According to LDA, a (11-20) slab of WC-type hafnium monosulfide [P-6m2, no. 187] (6.7 Å film) has a density of states within about 0.2 eV of the Fermi level of 0.824 states/eV per atom.

At the HSE06 level, the (110) surface of Cd2SeTe [Pmc21] (11.5 Å film) shows an electron affinity of 4.0 eV.

At the HSE06 level, a neutral Sn vacancy (next to 2 Ge and 2 Si) in Sn3GeSi2 [I-4m2, no. 119] (30-atom cell, from the pure elements) (remark: doubtful: it includes the strain energy of another functional's geometry) shows a formation energy of 3.8 eV.

According to WC, a neutral In-on-Sb antisite in In2B2As3Sb [Cm, no. 8] (48-atom cell) has a density of states within about 0.4 eV of the Fermi level of 0.139 states/eV per atom.

At the PBEsol+SOC level, a slab cut parallel to the (001) plane of YScSb2 (about 8 Å thick ({110} on the underlying cubic axes), with Bi for the outermost Sb) shows a density of states within about 0.2 eV of the Fermi level of 0.434 states/eV per atom.

According to HSE06, the (010) surface of SrPtZn [Pnma] (4.4 Å film) (remark: doubtful: it includes the strain energy of another functional's geometry) has a surface energy of 0.7 J/m2.

At the PBEsol level, Y8C4Bi [C2/m, no. 12] shows a formation energy of -0.4 eV/atom.

According to r2SCAN+rVV10, W8Cr [I4/mmm, no. 139] has a formation energy of 0.1 eV/atom.